| crystal | case | functional | remark | energy of the crystal that it was cut from relative to the bulk α (corundum, R-3c) phase [meV per cation] |
|---|---|---|---|---|
| free-standing θ-Al2O3(001) slab (C2/m) with 6 cation layers | Miller indices based on a 11.8 × 2.9 × 5.6 Å unit cell, relaxed in-plane lattice constants, areas taken before relaxation, unpassivated | HSE06 on r²SCAN+rVV10 geometries | not checked against measurements | 44.9 |